Calculated properties

According to DFT-HSE06, RuNiGe₂Si₂ (R3̄m, #166) (remark: doubtful: it includes the strain energy of another functional's geometry) has a formation energy of -0.20 eV atom⁻¹.

According to vdW-DF2, SrAgSn (P6̄2m, #189) has a formation energy of -0.46 eV atom⁻¹.

According to DFT-PBEsol, Ti₂NiLi₅ (I4/mmm, #139) has a formation energy of 0.27 eV atom⁻¹.

According to DFT-HSE06, NaLiMnS₂ (Cm, #8) has a formation energy of -1.31 eV atom⁻¹.

At the TPSS level, LiBi (R3̄m, #166) shows a formation energy of -0.38 eV atom⁻¹.

At the DFT-r2SCAN level, SrCu₂GeSe₄ (P3₂21, #154) shows a formation energy of -0.81 eV atom⁻¹.

At the BLYP level, CdLa₅S₈ (I4̄, #82) (remark: doubtful: it includes the strain energy of another functional's geometry) shows a formation energy of -1.98 eV atom⁻¹.

According to DFT-HSE06, CaAu5Pb2 (Immm) (remark: doubtful: it includes the strain energy of another functional's geometry) has a formation energy of -0.24 eV atom⁻¹.

According to DFT-PBEsol, MnFe₂PtPd₂ (P2/m, #10) (remark: not the ground state) has a formation energy of -0.10 eV atom⁻¹.

According to mBEEF, Sr₂MoRhO₆ (R3̄, #148) (remark: doubtful: it includes the strain energy of another functional's geometry) has a formation energy of -2.36 eV atom⁻¹.

At the SevenNet-0 (machine-learned potential) level, MgSc₃O (Cmmm, #65) shows a formation energy of -1.31 eV atom⁻¹.

At the SevenNet-l3i5 (machine-learned potential) level, ZnPb4S2Se3 (I-4m2) shows a formation energy of -0.42 eV atom⁻¹.

According to vdW-DF2, Co3Cu3Sn2 (Amm2) (remark: doubtful: it includes the strain energy of another functional's geometry) has a formation energy of 0.42 eV atom⁻¹.

At the DFT-r2SCAN level, Mg₂Pt₂ZnIn (P4̄m2, #115) shows a formation energy of -0.60 eV atom⁻¹.

According to SevenNet-0 (machine-learned potential), Hg₃Mn₃Se₂Te₄ (P3m1, #156) has a formation energy of -0.17 eV atom⁻¹.

At the DFT-r2SCAN level, Mg₃PtGa₃Ge₂ (P6̄2m, #189) shows a formation energy of -0.39 eV atom⁻¹.

At the DFT-PBEsol level, Mg₃Zn₄Se₇ (R3m, #160) shows a formation energy of -0.89 eV atom⁻¹.

According to AM05, Ga₄NAs₂P (R3m, #160) (remark: doubtful: it includes the strain energy of another functional's geometry) has a formation energy of -0.21 eV atom⁻¹.

At the WC level, InGaAlSb₃ (Cm, #8) (remark: doubtful: it includes the strain energy of another functional's geometry) shows a formation energy of -0.11 eV atom⁻¹.

At the rVV10 level, C₆H₆N₂OSe₂ (P2₁, #4) shows a formation energy of -0.03 eV atom⁻¹.

According to mBEEF, ordered In₀.₈Ga₀.₂As₀.₈Sb₀.₂ (R3m, #160) has a formation energy of -0.31 eV atom⁻¹.

At the DFT-r2SCAN level, CsBH₂F₂ (P1, #1) shows a formation energy of -1.80 eV atom⁻¹.

According to DFT (LDA), HfZrSi4C6 (Cm) (remark: doubtful: it includes the strain energy of another functional's geometry) has a formation energy of -0.06 eV atom⁻¹.

At the DFT-PBEsol level, Au₃Cu₇ (C2/m, #12) shows a formation energy of -0.04 eV atom⁻¹.